Computed values

[r2SCAN meta-GGA] monoclinic V2NaK3O7 (C2/m, #12): electron effective mass for density of states calculations = 6.5 m0, conduction-band effective DOS at 300 K = 4.2e+20 cm^-3, energy separation to the next conduction band = 0.02 eV, hole effective mass = 4.7 m0, hole density-of-states effective mass = 5.6 m0, valence band effective density of states Nv at 300 K = 3.3e+20 cm^-3
[r2SCAN meta-GGA] orthorhombic CdCu2SiTe2S2 (Fmm2, #42): dNN(Si–S) = 2.18 Å, dNN(Cu–S) = 2.33 Å, dNN(Si–Te) = 2.51 Å, dNN(Cd–S) = 2.65 Å
[r2SCAN meta-GGA] tetragonal Sn3Rh4LaSr2 (P-4m2, #115): calculated band gap with SOC = 0.00 eV
[r2SCAN meta-GGA] In2CrF4 (I4/mmm): average spin moment per Cr atom including induced moments = 3.84 μB
[r2SCAN meta-GGA] tetragonal RuSrGe3 (I4mm, #107): ωp = 3.93 eV, Fermi velocity vF (rms) = 4.77 ×10⁵ m/s, electrical resistivity times electron MFP = 16.4 ×10⁻¹⁶ Ω m², smallest principal plasma frequency = 3.71 eV, largest principal plasma frequency = 4.04 eV, ρλ product along the best axis = 15.4 ×10⁻¹⁶ Ω m²
[r2SCAN meta-GGA] orthorhombic Ga2Nb4N (Pbam, #55): Nb 4d electron count per atom (filled states) = 4.0, Nb 4d-band center vs. EF (occupied states) = -2.25 eV, Ga 4s electron count per atom (filled states) = 1.1, Ga 4s-band center vs. EF (occupied states) = -6.58 eV, Ga 4p electron count per atom (filled states) = 2.2, Ga 4p-band center vs. EF (occupied states) = -2.65 eV
[HSE06 hybrid DFT] tetragonal Ca3Fr4Cl10 (I4/mmm, #139): calculated minimum direct energy gap = 6.45 eV, calculated band gap with SOC = 6.32 eV, calculated Eg^dir (with SOC) = 6.34 eV
[r2SCAN meta-GGA] Ca2Ge3 (Cmcm): real part ε1 of the complex permittivity for 633 nm light = -1.8, imaginary permittivity ε″ at 633 nm = 16
[r2SCAN+rVV10] double perovskite cesium sodium lanthanum chloride: average Bader volume per Cs atom = 40.7 Å3, average Bader volume per Na atom = 8.5 Å3, average Bader volume per La atom = 20.0 Å3, average Bader volume per Cl atom = 35.5 Å3
[r2SCAN meta-GGA] orthorhombic In2Ag2Sr (Pnma, #62): atomic volume = 25.2 Å³ per atom
[r2SCAN meta-GGA] tetragonal Sn2AuCuSr (I-4m2, #119): average interband contribution to Im(ε) in the 800–2500 nm range = 13
[r2SCAN+U] monoclinic Mo3VFeMgO14 (P21, #4): O 2p electron count per atom (filled states) = 4.8, VBM-referenced center of mass of the occupied O 2p partial DOS = -2.39 eV
[r2SCAN+rVV10] monoclinic La4AsNSe2 (P2/m, #10): ωp = 3.03 eV, Fermi velocity vF (rms) = 4.93 ×10⁵ m/s, electrical resistivity times electron MFP = 27.8 ×10⁻¹⁶ Ω m², smallest principal plasma frequency = 2.86 eV, largest principal plasma frequency = 3.23 eV, ρλ product along the best axis = 24.3 ×10⁻¹⁶ Ω m²
[r2SCAN+rVV10 shifted to the HSE06 gap] tetragonal CuLi2I4 (P-42m, #111): calculated absorption onset energy minus bandgap = 0.14 eV, photon energy at which the direct absorption coefficient reaches 10 μm⁻¹ = 1.50 eV, α_direct at λ = 589 nm = 21 per μm, ideal PCE at 0.5 μm absorber thickness (direct transitions only) = 28.1 %
[r2SCAN meta-GGA] orthorhombic GaFe6Ti (Cmmm, #65): atomic volume = 12.4 Å³ per atom
[r2SCAN meta-GGA] orthorhombic Rh2MgLa2 (Immm, #71): bulk resistivity times mean free path along the axis where the product is largest = 17.6 ×10⁻¹⁶ Ω m²